Simulation summary

We ran r2SCAN molecular dynamics on the recoil ejection of CuO from the surface of surface obtained by adding 6.1 O atoms per nm² to bare Cu(111) (CuO with its shared ligands kicked outward normal to the surface, its Cu bonded to 9 surface Cu atoms and its O atoms making 2 bonds to surface Cu, Cu 1.13 Å under the uppermost atom, 0.66 nm², 0 K, one run at 7.654 eV recoil) and found that its Δz of CuO at 125.3 fs is 3.52 angstrom and its Δz of CuO at 165.8 fs is 4.00 angstrom.
When an O atom (bonded to 1 In and 3 Zn; 3.82 Å from the defect) at an O vacancy holding one H (charge -1; as H on metal; the missing O was bonded to 1 In and 3 Zn; nearest metals Zn at 2.2 Å, Zn at 2.2 Å, Zn at 2.2 Å, In at 2.3 Å and Zn at 2.7 Å) in amorphous In-Zn mixed oxide with a molar In-to-Zn ratio of 1:1 is calculated with r2SCAN (remark: such values missed their lab check; a learned potential made the glass; it may ionize in a larger cell; metals trap two of the electrons, and in HSE06 such forms are almost never as stable as charge +1), the ¹⁷O quadrupole coupling C_Q (eQV_zz/h) is -0.56 MHz and the EFG tensor asymmetry is 0.68.
We ran LDA on parallel bilayer MoSi2N4 sliding AbBcBbA BcCaCcB → AbBcBbA CaAbAaC (sites lettered from the bottom, anions in capitals) (under -2% biaxial strain, stacking listed bottom to top, anions in uppercase) (remark: not checked against measurements) and found that its lattice constant set equal to that of the correspondingly strained monolayer is 2.821 angstrom, its change in the electrostatic potential discontinuity, top-side minus bottom-side vacuum is -208.7 mV, its half the magnitude of the change in 2D out-of-plane polarization on switching is 0.924 pC/m, its sliding activation barrier Ea is 7.90 meV per unit cell, its areal sliding energy barrier is 1.146 meV/Å² and its maximum interlayer shear stress is 355 MPa.
When an interstitial nickel atom in AlN (under the most favourable growth conditions for the dopant, Δμ_Ni = 0 eV relative to the elemental phase) is calculated with r2SCAN with HSE06 band edges (remark: a lower state may be missing; not checked against measurements), the formation energy at the VBM for charge state -2 is 16.44 eV.
When gaseous RhCl2(OH) (name: dichloro(hydroxo)rhodium) is calculated with binary-encounter-Bethe (BEB) theory on G0W0 levels//ωB97X-D3(BJ) (remark: not checked against measurements; a ground state's spin is unsure), the σ_ion (total, electron impact, 70 eV) is 14.5 Å², the σ_ion (total, electron impact, 100 eV) is 14.2 Å², the σ_ion (total, electron impact, 200 eV) is 11.5 Å², the σ_ion (total, electron impact, 500 eV) is 6.89 Å² and the σ_ion (total, electron impact, 1000 eV) is 4.20 Å².
When CH3C(C)OH* on Ir(100) is calculated with rev-vdW-DF2 (remark: this method missed its lab check), the E_form (ref. CH4(g), H2O(g), H2(g)) is 1.94 eV.
When gallium at the titanium position in TiB2 (space group No. 191) (chemical-potential range limited by precipitation of the pure elements or by vacancies forming spontaneously, without other compounds as competing phases) is calculated with r2SCAN (remark: not checked against measurements; may not be converged with the cell's size), the dissolution energy of Ga from bulk Ga (Ti-rich) is 5.62 eV and the dissolution energy of Ga from bulk Ga (B-rich) is 2.25 eV.
We ran r2SCAN+rVV10 on rescaled rev-vdW-DF2 geometries on Pt in place of one Ti atom 3.1 Å below the Si/Ti-terminated TiSi(210) surface (axes b < c < a) (remark: the same calculation in rev-vdW-DF2 missed its lab check on pure metals) and found that its substitution energy E_sub (Pt on the Ti site, elemental solid reference states) is 1.67 eV and its E_segr from a like site at 5.1 Å depth to this site (negative if exothermic) is -0.20 eV.
When the reaction HCOOH* → HCO* + OH* on Mo(321) precovered with 7.2 Cl per nm² (1.11 nm² cell) is calculated with RPBE//rev-vdW-DF2 (remark: any barrier to entering the layer is left out), the ETS relative to the gas-phase reactant is 0.75 eV.
We ran CCSD(T)//ωB97X-D3(BJ) on the gas-phase dissociative ionization e⁻ + SnH(NMe2)2 → SnH(NMe2)⁺ + NMe2 + 2 e⁻ (remark: not checked against measurements) and found that its thermochemical threshold Eth(0 K) is 8.87 eV.
When diffusion of the interstitial F along the coherent interface of C54 TiSi2(001) with O-terminated α-quartz SiO2(0001) (1 surface cells matched to 1, twisted by 0.1°, SiO2 under -2.9% and -3.4% strain, shortest axis taken as a and longest as c) is calculated with RPBE (remark: the same calculation in r2SCAN missed its lab check; an idealized interface; some host atoms leave their sites in the lowest form), the energy change on moving the defect from bulk TiSi2 to the boundary (negative if energetically favourable) is -3.68 eV.
When vacancy-mediated manganese diffusion in Ni2Si (space group No. 62) (Ni sublattice, paired with V_Ni, lattice parameters b < a < c) is calculated with r2SCAN (remark: not checked against measurements), the impurity–vacancy binding energy (positive if attractive) is 0.15 eV.
We ran r2SCAN+rVV10 on a surface Si atom (bonded to 2 Si and 4 Ti, and to Si of the adsorbate; 0.1 Å below the adsorbate-free surface's top heavy atom; one of 2 alike) beside reacted SiBr4 (split into Br2Si (on Si and Ti) and 2 × Br (on Ti)) on clean (001)-oriented C54 TiSi2 surface (surface coverage 0.64 nm⁻²) (remark: the thin slab distorts; the surface is metastable, as it has a lower form; other products may be lower) and found that its bond length d(Si-Si) is 2.46 angstrom, its minimum Si–Ti bond length is 2.53 angstrom, its largest bond length d(Si–Ti) is 3.00 angstrom and its bond length from surface Si to adsorbate Si is 2.24 angstrom.
When a fluorine–vacancy defect pair (F_N–V_Ga) in GaN (charge +1, Cs symmetry, atom: the defect's F, with 3 Ga as neighbours) is calculated with PBEsol at r2SCAN's lattice (remark: the ground state's spin is unsure), the ωE (stiffest axis, all other atoms clamped) is 285 cm⁻¹.
We ran r2SCAN on a carbon–hydrogen defect pair (C_i–H_i) in 4H-SiC (space group No. 186) (total spin moment of 0 μB in the +1 charge state and 1 μB in the 0 charge state) (remark: such values missed their lab check) and found that its energy released on relaxing charge state +1 from the equilibrium geometry of charge state 0 to its own is 0.42 eV, its dimensionless Huang–Rhys coupling constant S for the defect relaxing in charge state +1 from its charge 0 geometry is 5.0, its effective mode energy in charge state +1, one-dimensional +1/0 configuration coordinate is 77 meV, its energy released on relaxing charge state 0 from the equilibrium geometry of charge state +1 to its own is 0.43 eV, its dimensionless Huang–Rhys coupling constant S for the defect relaxing in charge state 0 from its charge +1 geometry is 5.0 and its effective mode energy in charge state 0, one-dimensional +1/0 configuration coordinate is 80 meV.
We ran ωB97M-V//ωB97X-D3(BJ) on the gas-phase protolysis GeH4 + HN(CH3)2 → GeH3N(CH3)2 + H2 and found that its ΔrH(298 K) is 11.4 kJ mol⁻¹, its Gibbs free energy of reaction at 100 °C and 1 bar is 19.5 kJ mol⁻¹, its Gibbs free energy of reaction at 200 °C and 1 bar is 21.1 kJ mol⁻¹, its Gibbs free energy of reaction at 300 °C and 1 bar is 22.3 kJ mol⁻¹ and its Gibbs free energy of reaction at 400 °C and 1 bar is 23.2 kJ mol⁻¹.